DFT results

Nb2VN3 in P-3m1 (at 1.5 GPa) was studied in DFT-r2SCAN, where its density of states within about 0.2 eV of the Fermi level equals 0.581 states/eV per atom.
FeGeNi₂ in P4/mmm, #123 ((001)-plane biaxial strain: +1%) was studied in LDA (VWN) (remark: not the ground state), where its density of states within about 0.2 eV of the Fermi level equals 0.874 states/eV per atom, its mean Fermi velocity equals 1.835 10⁵ m/s, its spin polarisation near the Fermi level equals -70.54 % and its largest spin moment on one atom equals 2.002 μB.